DFT results

TASK gives O vacancy with added N near the amorphous HfO2/amorphous Al2O3 interface (0.1 angstroms inside the Al2O3 (amorphous) from interface 1) (remark: one site in one model; shallow levels aren't counted; the defect moves or rebonds away from this site; includes a wider rearrangement of the stack; a more oxidized form may be more stable) a lowest-formation-energy charge state with the Fermi level at the valence band edge of amorphous HfO2 of 5 e and a thermodynamically stable charge state for EF at the a-HfO2 CBM of -1 e.

DFT-r2SCAN gives near-interface oxygen vacancy in a-HfO2/a-SiO2 (1.5 angstroms inside the SiO2 (amorphous) from interface 1) (remark: one site in one model; shallow levels aren't counted) a lowest-formation-energy charge state with the Fermi level at the valence band edge of amorphous HfO2 of 2 e and a thermodynamically stable charge state for EF at the a-HfO2 CBM of 0.00 e.